DFT results

GaSBr (Pmmn) / PBE+D3(BJ) / longest S–neighbour distance in the first coordination sphere: 2.536 angstrom